Simulation summary

GaEt3 adsorbed on hydroxylated α-Al2O3(0001), with 15.3 bridging OH per nm², coverage 0.73 per nm², intact | RPBE-D3//r2SCAN+rVV10 (remark: not checked against measurements) | adsorption energy, negative when adsorption is favourable -1.14 eV
SiH4 adsorbed on amorphous SiO2 with 4.1 F per nm², coverage 0.69 per nm², intact | RPA+rSE@PBEsol//r2SCAN+rVV10 (remark: not checked against measurements; one small patch, and a learned potential made the glass; the surface is metastable, as it has a lower form) | adsorption energy, negative when adsorption is favourable -0.25 eV
SiCl4/hydroxylated m-HfO2(-111), OH density 2.3 nm⁻² terminal and 2.3 nm⁻² bridging, coverage 0.76 per nm², intact | RPA+rSE@PBEsol//r2SCAN+rVV10 (remark: not checked against measurements; at best metastable, as a reacted form is lower in r2SCAN+rVV10) | adsorption energy, negative when adsorption is favourable -1.27 eV
adsorbed CF2 on Si(111):Cl with every surface Si site bearing one Cl, coverage 0.87 per nm², intact | r2SCAN+rVV10 (remark: not checked against measurements; at best metastable, as a reacted form is lower in r2SCAN+rVV10) | adsorption energy, negative when adsorption is favourable -0.14 eV